Simulation summary

According to DD-RSH-CAM, C on S's site in zinc-blende ZnS in F-43m (remark: this charge state isn't settled) has a distance from the C atom to its nearest neighbour, S (charge +4) of 1.68 Å, a displacement of the C atom from the lattice site (charge +4) of 2.43 Å, a distance from the C atom to its nearest neighbour, S (charge +3) of 1.77 Å, a displacement of the C atom from the lattice site (charge +3) of 2.28 Å, a distance from the C atom to its nearest neighbour, S (charge +2) of 1.71 Å and a displacement of the C atom from the lattice site (charge +2) of 1.14 Å.
According to r²SCAN+rVV10, carbon at the antimony position (C_Sb) in stibnite antimony sulfide (at the 4c position, 5 × S at ⟨d⟩ = 2.70 Å) has a distance from the C atom to its nearest neighbour, S (charge +1) of 1.71 Å, a displacement of the C atom from the lattice site (charge +1) of 1.34 Å, a distance from the C atom to its nearest neighbour, S (charge 0) of 1.73 Å, a displacement of the C atom from the lattice site (charge 0) of 1.26 Å, a distance from the C atom to its nearest neighbour, S (charge -1) of 1.73 Å and a displacement of the C atom from the lattice site (charge -1) of 1.14 Å.